* orthorhombic V₂O₅ in Pmmn: r2SCAN+rVV10 energy above hull 13 meV/atom, cohesive energy 5.94 eV/atom, density 3.50 g/cm³ [lab value: cohesive energy = 5.6292 eV per atom (0 K), density = 3.35 g/cm³ (orthorhombic, theoretical density)]
* TmCo₂B₂C(001) surface in I4/mmm, B termination above 2 Co and, on the other side, TmC termination above B: r²SCAN mean surface energy 2.17 J/m², mean tensile surface stress averaged over directions -0.4 N/m
* MgCdS2 in P-4m2, (100) surface, ending in MgS over CdS, from the bulk band edges: r²SCAN electron affinity 3.71 eV
* CuS₂Cl in P2₁/c: r2SCAN+rVV10 exfoliation energy 16.5 meV/Å², exfoliation energy 72 meV/atom, layer ionisation energy 6.09 eV, layer electron affinity 4.95 eV
* Dy₃AgGeS₇ in P6₃, point defect Sr_Ag, in the growth that favours it most: r2SCAN with HSE06 band edges formation energy with Fermi level in mid gap 2.97 eV
* GaAs (gallium arsenide), vacancy-assisted diffusion of substitutional Ti on Ga sites, zinc-blende, 2- charge state: RPA+ on HSE06's orbitals (remark: this method missed its lab check) migration barrier (in all three dimensions) 1.89 eV
* VAs in Cmcm, (010) surface, ending in As over 2 V: r²SCAN work function 5.05 eV
* BaSi₂O₂N₂ in Pbcn, point defect S_N, in the growth that favours it most: r2SCAN with HSE06 band edges formation energy with Fermi level in mid gap 3.29 eV
* CsBF₄ in Pnma, excess electron self-trapped as a small polaron: r²SCAN (remark: no self-trapped carrier was found) trapping energy 0.00 eV
* ordered TiGe₀.₂₅Si₁.₇₅ in P-1, neutral point defect v_Ti, site 2i at 0.0 0.29 0.45, Ti-rich: r²SCAN formation energy 2.78 eV
* MgCr₆P₄ (magnesium chromium phosphide) in P-6m2, (10-10) slab, Cr termination above 2 P: r²SCAN work function 4.48 eV
* C-type Y₂O₃, point defect Er_Y, site 24d at 0.28 0 0.25, in the growth that favours it most: r2SCAN with HSE06 band edges (remark: further charges may be stable) formation energy with Fermi level at valence band top (charge 0) 0.09 eV
* intermetallic SrMgAu₂Ga₂(0001) surface in P-3m1, half a plane of Sr termination above Ga: r²SCAN work function 2.18 eV
* Cs3AlP2 in P21/c, (10-1) surface, ending in Cs over Cs and 2 Cs: r2SCAN+rVV10 empty surface states below conduction bottom 0.44 eV, tensile surface stress averaged over directions 0.3 N/m
* Ba₃Y₂WO₉ (barium yttrium tungsten oxide) in P-3m1, (10-10) slab, half a plane of O termination above BaY, from the bulk band edges: HSE electron affinity 2.73 eV
* Th₂H₂SeS₂ in R-3m: HSE calculated layer band gap 3.63 eV
* ordered CdTe₀.₅Se₀.₂₅S₀.₂₅(102) surface in I-42m, Cd₄Te₂SeS termination above Cd₄Te₂SeS, from the bulk band edges: HSE ionization potential 5.93 eV
* CsCl-type ScZn, neutral point defect v_Sc, Sc-rich: r²SCAN formation energy 2.41 eV
* Sr₂FePtO₆ (strontium iron platinum oxide) in P2₁/c: r²SCAN calculated band gap with spin-orbit coupling 0.00 eV
* Sr2CdWO6 in P21/c, (001) surface, ending in half a plane of Sr over O: r²SCAN empty surface states below conduction bottom 0.43 eV, tensile surface stress averaged over directions 0.5 N/m
* In2Ti2O7 in C2/m, (010) surface, ending in In over 2 O: r²SCAN surface energy 1.17 J/m2
* HfO₂ (hafnium oxide) in Pca2₁, point defect W_Hf: r2SCAN with HSE06 band edges unpaired electrons (charge -4) 0.00
* Nd₃MnAlS₇ (neodymium manganese aluminum sulfide) in P6₃, (10-10) slab, half a plane of Mn termination above 2 S, from the bulk band edges: r²SCAN (remark: 4f levels left out) electron affinity 2.99 eV
* alpha-Si₃N₄, point defect v_Si, site 6c at 0.08 0.51 0: r2SCAN with HSE06 band edges (remark: further charges may be stable) unpaired electrons (charge -4) 0.00